Calculated properties

| Compound | Symmetry | Functional | E_f [eV/atom] |
|---|---|---|---|
| CuSnZr | P63mc | r2SCAN+rVV10 | -0.5 |